formula	symmetry	case	method	remark	result
amorphous InGaZnO4 (cooled at 270 K/ps)	-	In atom (bonded to 5 O; to 6 O without the defect; 3.32 Å from the defect) at interstitial H (charge -1; as H on metal; nearest metals Zn at 1.6 Å, In at 1.8 Å, Zn at 3.0 Å, Ga at 3.2 Å and In at 3.3 Å)	LAK on r²SCAN geometries	such values missed their lab check, which had only other elements; a learned potential made the glass; usually not the lowest form at this charge; includes a lasting rearrangement of the glass	quadrupole coupling C_Q of ¹¹⁵In 257 MHz
bare ruthenium(0001)	-	reaction Hf(OtBu)4 → Hf(OtBu)3* + OtBu* (Hf(OtBu)4 = tetrakis(tert-butoxo)hafnium) at a full inhibitor layer of aniline (bound by aniline → C6H6N* + ½ H2; 1.9 per nm²), less one molecule per cell,, supercell area 1.57 nm², p_gas = 10 Pa	transition-state theory on rev-vdW-DF2//r²SCAN+rVV10	not checked against measurements; with estimated vibrations	Arrhenius activation energy of the reaction from the adsorbed state (250 °C) 0.63 eV; log10 of the rate constant of the reaction from the adsorbed state in s⁻¹ (250 °C) 7.0; log10 of the reverse rate constant in s⁻¹ (250 °C) 6.2; log10 of the forward rate per site in s⁻¹, ignoring the reverse reaction (250 °C) 0.1
bare molybdenum(110)	-	reaction Mo(cht)(CO)3 → Mo(cht)(CO)2* + CO* (Mo(cht)(CO)3 = tricarbonyl(cycloheptatriene)molybdenum) at a full inhibitor layer of (dimethylamino)trimethylsilane (bound by SiMe3(NMe2) → SiC5H14N* + ½ H2; 2.0 per nm²), less one molecule per cell,, supercell area 1.54 nm², p_gas = 10 Pa	transition-state theory on r²SCAN+rVV10	not checked against measurements; from a constrained structure, not a true saddle; with estimated vibrations	Arrhenius activation energy of the reaction from the adsorbed state (250 °C) 0.05 eV; log10 of the prefactor of the reaction from the adsorbed state in s⁻¹ (250 °C) 13.1; log10 of the rate constant of the reaction from the adsorbed state in s⁻¹ (250 °C) 12.6; log10 of the reverse rate constant in s⁻¹ (250 °C) 11.7; log10 of the forward rate per site in s⁻¹, ignoring the reverse reaction (250 °C) 4.1
thermal ALD of Al3Ta on Al-terminated Al3Ta(110) from Ta(CH3O)5, then Al(CH3)2Cl, then H2	-	doses: 10 Pa for 2 s then 100 Pa for 10 s then 100 Pa for 10 s, with 5 s purges	a mean-field microkinetic model on rev-vdW-DF2 (worse than guessing on published processes)	this model missed its lab check; the model has no sink for the precursor's carbon, so any that stays limits growth; saturation is unsure, as dense layers rebuild the surface; no growth of Al3Ta, with solid Al2O3 favoured; that may be false, as this functional puts deposition too far uphill; a gap in growth may be false, as a full layer can jam in the model	net Al growth per cycle (400 °C) 0.00 atoms/nm²; net Ta growth per cycle (400 °C) 0.00 atoms/nm²
Al-doped 3C-SiC (F-43m, 4.5×10²⁰ cm⁻³, 0.926% of Si sites substituted)	-	periodically repeated neutral dopants, lattice constants fixed at the undoped r2SCAN values, no SOC	TASK on r²SCAN geometries	not checked against measurements	band velocity relative to the undoped band's (corrected for the array's band folding, at the Fermi surface) 0.94; spectral weight kept by the unfolded band (at the Fermi surface) 83 %; share of the band on Al (at the Fermi surface) 1.4 %; share of the band on the replaced atom before doping (at the Fermi surface) 0.2 %
S_Sc at the Σ11 (113)[1-10] symmetric tilt boundary in L1_2-ordered Al₃Sc	-	1 solute atom per 1.11 nm²	RPBE	not checked against measurements	Rice-Wang change in the work of separation per solute atom (negative if embrittling) (solute at its most stable site on either fracture surface) -1.80 eV
monoclinic P21/c ZrO₂ with 12.5% of the cation sites substituted by Mo and 6.25% left vacant for charge compensation	-	fully relaxed, single Zr₂₆Mo₄O₆₄ SQS	DFT-HSE06	-	mean static permittivity (at fixed strain) 21.0; lowest principal static permittivity (at fixed strain) 17.7; middle principal static permittivity (at fixed strain) 21.6; highest principal static permittivity (at fixed strain) 23.6
gas-phase dissociative ionization e⁻ + Mo(iPrCp)2H → Mo(iPrCp)2 + H⁺ + 2 e⁻	-	-	B2GP-PLYP-D3(BJ)//ωB97X-D3(BJ)	not checked against measurements	thermochemical threshold energy at 0 K 16.28 eV
C	#227	under uniaxial strain perpendicular to (110), in-plane lattice parameters fixed	DFT-r2SCAN	-	strain energy (at 18% tensile strain) 453.9 meV/atom
(110) surface of silicon with every outermost atom terminated by a single hydrogen atom	-	etch step (*Si)(*SiH)2SiF + HCl(g) → (*SiH)2SiClF + *SiH (HCl breaking the Si-Si back bond), lateral cell size: 1.25 nm²	r²SCAN+rVV10	-	Si-Cl distance at the transition state (a bond that the reaction forms) 2.69 Å; Si-H distance at the transition state (a bond that the reaction forms) 1.95 Å; Cl-H distance at the transition state (a bond that the reaction breaks) 1.50 Å; Si-Si distance at the transition state (a bond that the reaction breaks) 2.87 Å; lower bound on the transition state's imaginary frequency 510 cm-1
GaAs	#186	inclusion of four cubically stacked layers on (0001), two-interface total	DFT-r2SCAN	-	expansion normal to the fault -0.073 Å; step in an electron's potential energy across the fault (going towards the cation face) 0.000 eV
amorphous mixed oxide of indium, gallium and zinc in the atomic proportions 2:1:2	-	Ga atom (bonded to 5 O; to 4 O without the defect; 2.40 Å from the defect) at interstitial H (charge -1; as a hydroxyl; nearest metals Ga at 2.4 Å, Zn at 2.4 Å, Zn at 2.6 Å, Zn at 2.7 Å and Zn at 2.9 Å)	DFT-r2SCAN	such values missed their lab check; a learned potential made the glass; metals trap two of the electrons, and in HSE06 such forms are almost never as stable as charge +1; includes a lasting rearrangement of the glass	quadrupole coupling C_Q of ⁷¹Ga 10.7 MHz; field-gradient asymmetry η 0.68
amorphous Ga-Zn oxide (Ga:Zn = 1:1)	-	O atom (bonded to 2 Ga and 1 Zn; 3.28 Å from the defect) at an O vacancy holding one H (charge -1; as H on metal; the missing O was bonded to 3 Ga; nearest metals Ga at 1.8 Å, Ga at 1.9 Å, Ga at 2.3 Å, Zn at 3.1 Å and Zn at 3.2 Å)	DFT-r2SCAN	such values missed their lab check; a learned potential made the glass; metals trap two of the electrons, and in HSE06 such forms are almost never as stable as charge +1	quadrupole coupling C_Q of ¹⁷O 4.72 MHz; field-gradient asymmetry η 0.73
reaction SiH(OH)(g) + e⁻ → SiH(g) + OH⁻(g)	-	-	CCSD(T)//ωB97X-D3(BJ)	not checked against measurements	thermochemical threshold energy at 0 K 3.35 eV
gaseous Ir(MeCp)2	-	name: bis(methylcyclopentadienyl)iridium	ωB97M-V//ωB97X-D3(BJ)	not checked against measurements	vertical ionization energy 4.40 eV; adiabatic ionization energy 3.84 eV; adiabatic electron affinity 0.33 eV; anion vertical detachment energy 1.31 eV
the aqueous cleavage of the Ti-O bond of Ti(OH)3-OSi(OH)3 (a cluster model of a silicate of Ti) by HF2⁻	-	3 further explicit waters, etchant at 1 mol/L, a path on which the metal first binds the new group	PBE0-D3(BJ)/SMD//B3LYP-D4	this method missed its lab check; the metal has fewer neighbors than in many solids, so may react far more easily than its film; the metal may hold too few waters; ωB97M-V's barriers on metals are below measured ones; forms with a further bridge, which can be much lower, were left out	Gibbs energy barrier at 25 °C (largest rise from the reactants or any minimum reached first) 45.2 kJ/mol; log10 of the Eyring rate per bond in s⁻¹ (25 °C, 1 mol/L of etchant) 4.9